PBE+D3(BJ) run on Bi3 Sb1 Te6 in Cm, monoclinic, isolated sheet, 2 layers (remark: doubtful) finished: ionization potential (IP) = 4.90 eV